Simulation summary

Calculations on NaCaLuF6 (Imm2) with HSEsol yield a calculated direct band gap of 9.03 eV, a density ρ of 5.09 g/cm3 and a formation energy with respect to competing phases of 15 meV atom⁻¹.
With r2SCAN+rVV10, we obtain for Nb6FeRh (Pm-3) a G-modulus of 85 GPa and an E of 223 GPa.
With GGA-PBEsol, we obtain for GaV3O9 (C2/c) (element: O) a mean oxygen-17 absolute shielding of -415 ppm and a spread of ¹⁷O σ_iso over crystallographic sites of 103 ppm.
With GGA-PBEsol, we obtain for a single zinc impurity atom in ordered TiGe1.5Si0.5 (Pmma, orthorhombic) an E_sol(Zn_Si) of -0.35 eV, a ΔH_sol(Zn on Si site) at saturation of -0.35 eV and a volume change per Zn atom substituting for Si of -0.3 Å^3.
Calculations on Nb2Ni5Te6 (P-1, triclinic) with r2SCAN+rVV10 yield an E_f of -0.4 eV atom⁻¹.
With r²SCAN, we obtain for Hf4N5Nb (P63/mmc, hexagonal) a density ρ of 12.65 g/cm3, an E_coh per atom of 7.26 eV atom⁻¹ and a density of states at the Fermi energy of 0.255 per eV per atom.
With r²SCAN, we obtain for CuO2Pb (Imma, orthorhombic) an equilibrium crystal shape (ECS) elongation of 1.01, a Wulff shape flatness of 1.07, a surface area fraction of the dominant form on the equilibrium crystal shape of 43 %, a surface energy weighted by Wulff facet area fractions of 0.662 J m⁻², an E_f of a 5 nm nanoparticle of -0.898 eV atom⁻¹ and an ECS sphericity of 0.94.
Calculations on LaP3O9 (C2221) with DD-r2SCANH with spin-orbit coupling yield a DD-r2SCANH minimum direct gap minus fundamental gap of 0.00 eV.
Calculations on Ag8Zn4Sc3NbF28 (P1) with r²SCAN yield a largest atomic magnetic moment of 0.90 Bohr magnetons and a μ_0M_s of 0.00 T.
With r²SCAN, we obtain for C3Hf2Zr2 (C2/m, monoclinic) a density ρ of 9.35 g/cm3, a formation energy with respect to competing phases of 21 meV atom⁻¹, an E_coh per atom of 7.67 eV atom⁻¹ and a density of states at the Fermi energy of 0.32 per eV per atom.
Calculations on magnesite (magnesium carbonate) with r2SCAN+rVV10 yield a density ρ of 3.05 g/cm3, a formation energy with respect to competing phases of -178 meV atom⁻¹ and an E_coh per atom of 5.87 eV atom⁻¹. In experiments on MgCO3 (R-3c), the density is 2.96 g/cm³ (hexagonal, 293 K) and the cohesive energy is 2707.7 kJ/mol, or 5.6127 eV per atom (enthalpy of atomisation at 298 K).
Calculations on chalcostibite CuSbS2 (Pnma) with r2SCAN+D4 yield a density ρ of 5.04 g/cm3 and a formation energy with respect to competing phases of 3 meV atom⁻¹. Experiment gives it a density of 4.98 g/cm³ (orthorhombic).
With r²SCAN, we obtain for magnesium dimolybdate (MgMo2O7) (P21/c, monoclinic) a density ρ of 3.44 g/cm3, a formation energy with respect to competing phases of 6 meV atom⁻¹ and an E_coh per atom of 5.60 eV atom⁻¹.
With r2SCAN+rVV10, we obtain for lithium azide (LiN3) (C2/m, monoclinic) a G-modulus of 20 GPa and an E of 52 GPa.
With r²SCAN, we obtain for O6Si2Ti (C2/c, monoclinic) a G-modulus of 72 GPa and an E of 178 GPa.
Calculations on C6Nb5Zr (C2/m, monoclinic) with LDA yield a G-modulus of 217 GPa and an E of 530 GPa.